{"formula": "MnCl2Br2", "sg": "P-1", "case": "neutral Cl monovacancy, 30-atom cell", "xc": "PBEsol+DMFT", "maximum long-time d-shell magnetic moment in the paramagnetic phase [Bohr magnetons]": 4.140, "largest instantaneous d-shell magnetic moment [Bohr magnetons]": 4.238}
{"formula": "TiAl2", "sg": "Pmmn", "case": "(001) surface, 8.4 Å film", "xc": "PBEsol+DMFT", "maximum long-time d-shell magnetic moment in the paramagnetic phase [Bohr magnetons]": 0.194, "largest instantaneous d-shell magnetic moment [Bohr magnetons]": 1.667, "mass enhancement m*/m": 1.122}
{"formula": "CrAsSe", "sg": "P213", "case": "(001) surface, 12.1 Å film", "xc": "PBEsol+DMFT", "maximum long-time d-shell magnetic moment in the paramagnetic phase [Bohr magnetons]": 3.432, "largest instantaneous d-shell magnetic moment [Bohr magnetons]": 3.637}
{"formula": "IrCo5Al2 intermetallic", "sg": "Amm2", "case": "Pt dopant on an Ir site, 1 in 4", "xc": "PBEsol+DMFT", "maximum long-time d-shell magnetic moment in the paramagnetic phase [Bohr magnetons]": 0.787, "largest instantaneous d-shell magnetic moment [Bohr magnetons]": 1.587}
{"formula": "K2ScRuO6 (potassium scandium ruthenium oxide)", "sg": "Fm-3m", "case": "neutral O monovacancy, 40-atom cell", "xc": "PBEsol+DMFT", "maximum long-time d-shell magnetic moment in the paramagnetic phase [Bohr magnetons]": 1.205, "largest instantaneous d-shell magnetic moment [Bohr magnetons]": 1.960}
{"formula": "FeAsO4", "sg": "P-1", "xc": "PBEsol+DMFT", "maximum long-time d-shell magnetic moment in the paramagnetic phase [Bohr magnetons]": 4.705, "largest instantaneous d-shell magnetic moment [Bohr magnetons]": 4.733}
{"formula": "FePd3 intermetallic", "sg": "C2/m", "xc": "PBEsol+DMFT", "maximum long-time d-shell magnetic moment in the paramagnetic phase [Bohr magnetons]": 3.011, "largest instantaneous d-shell magnetic moment [Bohr magnetons]": 3.115}
{"formula": "CoAgCu4 intermetallic", "sg": "P4mm", "case": "(110) surface, 3.7 Å film", "xc": "PBEsol+DMFT", "maximum long-time d-shell magnetic moment in the paramagnetic phase [Bohr magnetons]": 1.675, "largest instantaneous d-shell magnetic moment [Bohr magnetons]": 1.863}
{"formula": "FeCo5Zn2", "sg": "I4/mmm", "case": "(100) surface, 3.9 Å film", "xc": "PBEsol+DMFT", "maximum long-time d-shell magnetic moment in the paramagnetic phase [Bohr magnetons]": 2.628, "largest instantaneous d-shell magnetic moment [Bohr magnetons]": 2.806}
{"formula": "Hf5Si3 (hafnium silicide)", "sg": "P6_3/mcm", "case": "Fe dopant on a Si site, 16.7% Fe", "xc": "PBEsol+DMFT", "maximum long-time d-shell magnetic moment in the paramagnetic phase [Bohr magnetons]": 0.938, "largest instantaneous d-shell magnetic moment [Bohr magnetons]": 2.025}
{"formula": "half-Heusler TiPtGe", "case": "vanadium dopant on a Ge site, 25% V", "xc": "PBEsol+DMFT", "maximum long-time d-shell magnetic moment in the paramagnetic phase [Bohr magnetons]": 1.920, "largest instantaneous d-shell magnetic moment [Bohr magnetons]": 2.531}
{"formula": "NbCo4Ni intermetallic", "sg": "F-43m", "xc": "PBEsol+DMFT", "maximum long-time d-shell magnetic moment in the paramagnetic phase [Bohr magnetons]": 0.517, "largest instantaneous d-shell magnetic moment [Bohr magnetons]": 1.756}